DFT results

Within r²SCAN, Hf₀.₅Zr₀.₅O₂ (Pca2₁) doped with Ce at 6.25% of the cation sublattice (stress-free boundary conditions, one quasirandom Hf₁₅Zr₁₅Ce₂O₆₄ simulation cell, whole-cell polarization switching that swaps polar and spacer layers) (remark: not checked against measurements) is found to have a ΔE(reversed − initial), same dopant site occupancy of -0.3 meV per formula unit and a ½ΔP on switching, c-axis component of 49.4 μC/cm².

Within r²SCAN on HSE06 geometries, a B vacancy defect (Vac_B) in c-boron nitride (charge -1, spin 1, about Cs symmetry, nucleus: B with 4 N at 1.51 to 1.58 Å, 1.51 Å from the atom with the most spin, mean of 2 alike) (remark: in a test radical the isotropic part was over 25% off the all-electron value) is found to have an a_iso(¹¹B) of -10.5 MHz and an A_dip(¹¹B) (A∥ = A_iso + 2A_dip) of 1.27 MHz.

Within rev-vdW-DF2, the reaction SiOCH(CH3)2* → CH3CH(CH3)O* + Si* on Si-terminated C54-TiSi2(111) (remark: this method missed its lab check) is found to have an E_TS − E_IS, with the adsorbed reactant as initial state of 0.86 eV.

One He atom in TiO₂ with an amorphous structure (diffusion bottleneck of a single cell, in an Ti5O5 ring, centered 1.63 Å from the closest atom of the guest-free glass, closest contact d(He–O) = 2.17 Å) was studied in r²SCAN+rVV10 (remark: a learned potential made the glass; bonds of the glass change), where its length of the jump through the saddle point equals 4.7 angstrom, its maximum net host-atom displacement Δr_max for the jump equals 0.1 angstrom, its ΔE‡ for that one hop from the shallower to the deeper site (coarser settings) equals 0.73 eV and its single-hop migration barrier from the deeper site (coarser settings) equals 0.88 eV.

Within rev-vdW-DF2, SiCl₂F on Si-terminated tetragonal MoSi₂(112) (remark: this method missed its lab check) is found to have a formation energy w.r.t. HF(g) + SiH₄(g) + HCl(g) + H₂(g) of -3.86 eV.

Within r²SCAN+rVV10, the band of the Si-H stretch of SiH3 bonded to Si (the higher in wavenumber of 2 such; one mode per cell) at the reacting site after the step SiH4(g) → SiH3* + H* (at an atom of a step's edge and the lower terrace's nearest (bare Si and bare C); with very narrow terraces) on otherwise H-covered 4H-SiC(000-1) with bilayer steps (in-plane cell area of 2.6 nm²) (remark: the product may have lower forms) is found to have a harmonic vibrational wavenumber ν̃ of 2196 1/cm, an anharmonic wavenumber ν̃_anh (Morse approximation) of 2119 1/cm and a harmonic wavenumber with deuterium substituted for hydrogen of 1577 1/cm.

Within rev-vdW-DF2 with spin-orbit coupling, 1L-InSe on polar 1L-Al₂Te₃ (α-In₂Se₃ type) (1×1 on 1×1 supercell, polar layer strained to match, polarization pointing away from InSe, which sits on the sixfold-coordinated side) (remark: not checked against measurements) is found to have a VBM vs. upper vacuum level (at 0.22 of Γ→M) of -5.578 eV, a fraction of the VBM state localized on layer 1 from the bottom of 93 %, a fraction of the VBM state localized on layer 2 from the bottom of 7 %, a conduction-band minimum E_CBM at fractional position 0.91 along Γ→M, with the vacuum level above set to zero of -4.886 eV, a projected weight of the lowest-energy conduction band state on layer 1 from the bottom of 94 % and a projected weight of the lowest-energy conduction band state on layer 2 from the bottom of 6 %.

Within ωB97M-V/SMD//B3LYP-D4 with no outer waters, the aqueous conversion of [Co(H3SiO4)2(H2O)4] (octahedral, quartet, ligand bound by 2 O, protonated at O ×6) to [Co(H3SiO4)2(H2O)2] (tetrahedral, quartet, ligand bound by 2 O, protonated at O ×6) (balanced by liquid water; ligand, in any protonation state: silicate) (remark: not checked against measurements) is found to have a standard Gibbs energy change at 25 °C of 7.0 kJ mol⁻¹.

The reaction Si-CH3 + HBr → Si-Br + CH4 of one molecule with one Si-CH3 bond in OSG network (SiCOH) of composition Si₂₇C₁₈O₄₅H₅₄ with 1.5 silicon atoms per CH3 group (at one 1.85 Å bond picked for a low product, with the attacked Si bonded to 3 O and 1 C, and the leaving C to 3 H and 1 Si at angles of 111°, 111° and 111° to the bond, with the molecule beside it, before it reacts) was studied in r²SCAN+rVV10 (remark: the glass is a bond-switching model), where its d(Si–C) between the attacked and leaving atoms equals 1.84 angstrom, its Si–Br distance (attacked atom to the molecule's Br) equals 4.01 angstrom, its Br–H distance (Br from the molecule, H the transferred atom) equals 1.44 angstrom and its distance between the leaving-group carbon and the transferring hydrogen equals 2.85 angstrom.

Within r²SCAN + dilute-defect thermodynamics, Al3V (space group I4/mmm) (0.2 at.% excess V, D022 structure) (remark: this method missed its lab check on diffusion in compounds) is found to have an effective E_a of diffusion by the Al vacancy mechanism at 300 °C, basal plane, sum of formation and migration energies of 2.41 eV.

the bond scission of adsorbed (CH₃)₃CNH that gives (CH₃)₃CN* and H* on molybdenum (321) was studied in harmonic transition-state theory on r²SCAN+rVV10//rev-vdW-DF2 (remark: the same calculation in rev-vdW-DF2 missed its lab check on barriers), where its log₁₀ of the forward rate constant k_f (s⁻¹) at 200 °C equals 5.1, its log₁₀ of the forward rate constant k_f (s⁻¹) at 300 °C equals 6.5, its log₁₀ of the forward rate constant k_f (s⁻¹) at 400 °C equals 7.5 and its log10 of the reverse rate constant in s⁻¹ at 300 °C, per site at unit coverages equals -0.4.

the electron-induced heterolytic cleavage TaHCl → TaCl⁺ + H⁻ in the gas phase was studied in ωB97M-V//ωB97X-D3(BJ) (remark: not checked against measurements; a ground state's spin is unsure), where its thermochemical reaction threshold ΔE(0 K) equals 9.62 eV.

Within B2GP-PLYP-D3(BJ)//ωB97X-D3(BJ), the gas-phase electron-impact dissociative ionization e + FeBr(CO)₂ → Fe(CO)₂⁺ + Br + 2e (remark: not checked against measurements; a ground state's spin is unsure; spin-contaminated) is found to have a thermochemical reaction threshold ΔE(0 K) of 9.79 eV.

Within rev-vdW-DF2//r²SCAN+rVV10, the reaction [C6H6N]* + Hf(NMe2)4 → NMe2* + [C6H6N]Hf(NMe2)3 (Hf(NMe2)4 = tetrakis(dimethylamido)hafnium) at a full inhibitor layer of aniline (bound by aniline → C6H6N* + ½ H2; 4.5 per nm²) on pristine (100) surface of TiN (A = 1.78 nm² per cell) (remark: not checked against measurements; from a constrained structure, not a true saddle) is found to have an energy of the transition state with respect to the separated reactants of 3.95 eV.

Substitutional La on the Ga site (La_Ga) in GaN (gallium nitride) (neutral, defect concentration 1 × 10²⁰ cm⁻³) was studied in r²SCAN + T-matrix and Boltzmann transport (remark: this method missed its lab check), where its average phonon-defect relaxation rate 1/τ at 1 THz, mass mismatch only equals 0.048 ns⁻¹, its average phonon-defect relaxation rate 1/τ at 1.5 THz, mass mismatch only equals 0.28 ns⁻¹, its average phonon-defect relaxation rate 1/τ at 2 THz, mass mismatch only equals 1.1 ns⁻¹, its average phonon-defect relaxation rate 1/τ at 3 THz, mass mismatch only equals 13 ns⁻¹, its average phonon-defect relaxation rate 1/τ at 4 THz, mass mismatch only equals 73 ns⁻¹ and its average phonon-defect relaxation rate 1/τ at 6 THz, mass mismatch only equals 26 ns⁻¹.

Within a collision-limit estimate on ωB97M(2)//PBE0-D3(BJ), the gas-phase reaction Mg(Me-amd)2 → Mg(Me-amd) + Me-amd (Me-amd: N,N'-dimethylacetamidinato) (remark: not checked against measurements) is found to have a log₁₀ of the upper-bound high-pressure-limit rate coefficient in s⁻¹ at 200 °C of -27.0, a log₁₀ of the upper-bound high-pressure-limit rate coefficient in s⁻¹ at 300 °C of -18.7 and a log₁₀ of the upper-bound high-pressure-limit rate coefficient in s⁻¹ at 400 °C of -13.0.

Within LC-ωPBE-D3(BJ)/SMD//B3LYP-D4, the aqueous cleavage of the Sb-O bond of Sb(OH)2-OSb(OH)2 (a cluster model of the native oxide of a III-V compound of Sb) by F⁻ (3 further explicit waters, etchant at 1 mol/L, associative path) (remark: this method missed its lab check) is found to have a free energy of adduct intermediate IM3 with respect to the isolated reactants at 25 °C of 62.9 kJ mol⁻¹ and a free energy of the product complex with respect to the isolated reactants at 25 °C of 40.9 kJ mol⁻¹.

an isolated pair of neutral Kr and La atoms (lowest electronic state found, relative to the separate atoms) was studied in scalar-relativistic LDA (remark: not checked against measurements), where its E_int at R = 1.4 Å equals 58.30 eV, its E_int at R = 1.5 Å equals 40.92 eV, its E_int at R = 1.6 Å equals 28.60 eV, its E_int at R = 1.8 Å equals 13.87 eV, its E_int at R = 2 Å equals 6.596 eV and its E_int at R = 2.2 Å equals 3.003 eV.

Within r²SCAN + Kubo-Greenwood on PBEsol geometries, Si randomly substituted for Ta in TaN (tantalum nitride) (space group Fm-3m) (Ta-site fraction 24%, overall site fraction 12.0/100, no phonons, direction-averaged) (remark: not checked against measurements; the perfect host distorts too; part may come from the host's own distortion; many defects may have changed form on relaxing) is found to have a residual resistivity ρ_0 of 233 μΩ·cm and a specific residual resistivity of the defects ρ_0/c of 19 μΩ cm per % of sites.

Within ωB97X-D3(BJ), gaseous NbF5(AsH3)⁻ (doublet, anion of: (arsine)pentafluoroniobium) is found to have a vibrational zero-point energy of 0.924 eV.

the bond-breaking attack of two HF on the Si–Si bond of the Si model cluster Si(SiH₃)F₂-SiH₃ in water (explicit solvation by 3 extra waters, 1 molar etchant in preassociated form, associative channel) was studied in ωB97M-V/SMD//B3LYP-D4 (remark: this method missed its lab check), where its gas-phase ΔE_el part of the activation Gibbs energy at 25 °C equals 64.0 kJ mol⁻¹, its ΔΔG‡_solv (continuum model, 25 °C) equals -27.5 kJ mol⁻¹, its ZPE contribution to ΔG‡ at 25 °C equals -0.1 kJ mol⁻¹, its thermal enthalpy component of the free energy barrier at 25 °C equals 0.0 kJ mol⁻¹ and its entropic contribution (−TΔS‡) to the Gibbs free energy of activation at 25 °C equals 53.2 kJ mol⁻¹.

Within r²SCAN, Nb on Si's site in diamond cubic Si (space group Fd-3m) (net spin 1 μB at charge 0 and 2 μB at charge -1) (remark: such values missed their lab check) is found to have a spectral width of the emission at T = 0 K (e⁻ capture, initial q = 0) of 0.07 eV and an emission linewidth at 0 K for hole capture by the -1 charge state of 0.06 eV.

A freestanding 1.19 nm (0001) film of Co (cobalt) (space group P6₃/mmc) (6 ML thick) was studied in RPBE on rescaled PBEsol geometries (remark: a lower magnetic state may have been missed), where its density of states at the Fermi level equals 0.892 states/(eV atom).

Substitutional Na on the In site (Na_In) in InP (indium phosphide) ([defect] = 1×10²⁰ cm⁻³, q = -2, ignoring scattering from mobile carriers) was studied in HSE06 (partly with r²SCAN force constants) + T-matrix and Boltzmann transport (remark: the same calculation in r2SCAN missed its lab check on dopants that give free carriers; the defect's scattering is probably a little low), where its κ_L (300 K, boundary MFP 20 nm) equals 3.55 W m-1 K-1, its κ_L (300 K, boundary MFP 100 nm) equals 7.04 W m-1 K-1 and its κ_L (300 K, boundary MFP 1000 nm) equals 12.2 W m-1 K-1.